DFT results

Formula; Symmetry; Method; Electrical resistivity of a square nanowire 8 nm wide at 300 K (with SOC) [μΩ cm]
TaMoN; No. 129; PBEsol; 23.4
LuNi2CuZn2; No. 65; PBEsol; 15.5
MgHfH4; No. 166; PBEsol; 20.9
Hf4ZrAl3C7; P3m1; PBEsol; 40.9
Ta5VRe4; P4/mmm; PBEsol; 22.1